Computed values

When Ti2Hf2O (P4/mmm) (+1% uniaxial strain along [110]) is calculated with HSE06 (remark: without LO-TO splitting), the highest phonon wavenumber at q = 0 (without LO–TO splitting) is 484 cm-1. We ran MACE-MPA-0 (machine-learned potential) on NiRh2InC (P4/mmm) and found that its lowest ω_opt(Γ) (< 0 if imaginary) is 69.88 cm-1. When LuZr3In2 (P-3m1) is calculated with r2SCAN-L, the E_form is -0.25 eV/atom. We ran GW (G₀W₀@r2SCAN) on RuNa2O2Cl4 (I4/mmm) and found that its calculated band gap E_g is 3.90 eV. We ran EAM (force field) on AlAu (P-6m2) and found that its atomic volume is 19.3 Å³ per atom. When BiKSSe (R3m) is calculated with PET-OMAD-S (machine-learned potential), the Voigt–Reuss–Hill shear modulus is 22.23 GPa, the VRH-averaged elastic modulus E is 55.36 GPa, the stiffness matrix element C11 is 70.03 GPa, the stiffness matrix element C12 is 18.83 GPa, the stiffness matrix element C13 is 22.57 GPa and the stiffness matrix element C33 is 58.71 GPa. We ran r2SCAN+D3(BJ) on InAgFr2Cl6 (Fm-3m) and found that its electron band mass is 0.30 m_e. We ran GFN1-xTB (tight binding) on Ga3AlN4 (P3m1) (-1.2% biaxial strain in the (0001) plane) and found that its elastic strain energy is 2.514 meV/atom and its ⟨σ_∥⟩ (tension positive) is -2.668 GPa.